Task: estimate the DFT (PBEsol) result for ScAl3Se4Te2 in C2.
Answer: V/N 24 Å³/atom

Task: estimate the hybrid DFT (HSE06) result for Nb3Sc6Li2NaN12 in Fmm2, orthorhombic.
Answer: V/N 11 Å³/atom